With r²SCAN, we obtain for YNbAl<sub>4</sub> in F-43m an enthalpy of formation of -0.43 eV/atom.

Calculations on Na2USnS4 in P2/m with r²SCAN yield an enthalpy of formation of -1.37 eV/atom.

With r²SCAN, we obtain for AcOsH<sub>5</sub> in Cmcm an enthalpy of formation of -0.52 eV/atom.

Calculations on CsK4Cl5 in Immm with r²SCAN+rVV10 yield an enthalpy of formation of -2.27 eV/atom.

Calculations on Tl<sub>3</sub>U<sub>2</sub>PuTe<sub>6</sub> in C2/m with r²SCAN+rVV10 yield an enthalpy of formation of -0.91 eV/atom.

Calculations on V<sub>5</sub>Fe<sub>2</sub> in C2/m with r²SCAN yield an enthalpy of formation of -0.07 eV/atom.

Calculations on Sc<sub>3</sub>CoGe<sub>2</sub> in Pnma with r²SCAN yield an enthalpy of formation of -0.74 eV/atom.

Calculations on Y<sub>6</sub>CuS<sub>4</sub> in Cmcm with r²SCAN yield an enthalpy of formation of -1.71 eV/atom.